Computed values

Ga3AlP4 (space group #121), carriers: electrons by full matrix elements in PBEsol, on HSE06's bands => electron mobility calculated with full electron–phonon matrix elements 270 cm²/Vs